DFT results

Task: estimate the BEEF-vdW on rev-vdW-DF2 geometries result for an ordered monolayer of the sulfonic acid C4H10O3S (R-SO3H → RSO3* + ½ H2, R = butyl) on bare Au(111) (remark: this kind of calculation missed its lab check; without the herringbone reconstruction).
Answer: most stable coverage by energy per molecule (among 3.43, 3.92 and 4.58) 4.58 molecules/nm²